DFT results

| Compound | Space group | Theory | Result |
|---|---|---|---|
| tetragonal Au2SbSc5 | I4/mcm, no. 140 | DFT (r2SCAN) | average Bader volume of Sc 13.3 Å³; average Bader volume of Au 32.7 Å³; average Bader volume of Sb 40.3 Å³ |
| monoclinic Ca3P6Pa2Pu | C2/m, no. 12 | DFT (r2SCAN) | average Bader volume of Ca 13.9 Å³; average Bader volume of Pa 20.5 Å³; average Bader volume of Pu 21.1 Å³; average Bader volume of P 30.7 Å³ |
| C10H8N2O2S2Sn | P-1 | r2SCAN+rVV10 | average Bader volume of N 9.7 Å³; average Bader volume of H 6.2 Å³; average Bader volume of Sn 28.1 Å³; average Bader volume of C 10.6 Å³; average Bader volume of O 15.1 Å³; average Bader volume of S 28.5 Å³ |
| tetragonal AsScSr | I4/mmm, no. 139 | r2SCAN+rVV10 | average Bader volume of Sr 21.2 Å³; average Bader volume of Sc 17.7 Å³; average Bader volume of As 38.9 Å³ |
| orthorhombic CN | Pnnm, no. 58 | DFT (r2SCAN) | average Bader volume of C 3.8 Å³; average Bader volume of N 8.5 Å³ |
| rhombohedral F6FrRe | R-3m, no. 166 | DFT (r2SCAN) | average Bader volume of Fr 40.5 Å³; average Bader volume of Re 10.2 Å³; average Bader volume of F 17.3 Å³ |
| Au2In | Cmc21 | DFT (r2SCAN) | average Bader volume of Au 21.5 Å³; average Bader volume of In 17.2 Å³ |
| tetragonal AlIrPdZn | P4mm, no. 99 | DFT (r2SCAN) | average Bader volume of Ir 21.1 Å³; average Bader volume of Pd 18.4 Å³; average Bader volume of Zn 10.5 Å³; average Bader volume of Al 4.8 Å³ |